Computed values

Compound  Case  Method  Remark  Nearest-neighbor distance of Co [Å]
single interstitial Co atom in a-ZnSnO3  in the +2 charge state, mean over the most stable site of each cell  DFT (r2SCAN)  this method missed its lab check; a learned potential made the glass; charge or spin leaves the guest in some cells  1.88